Calculated properties

At the HSE06+D3(BJ) level, C18H10Se2 (P21/c) shows a bulk modulus K of 12 GPa.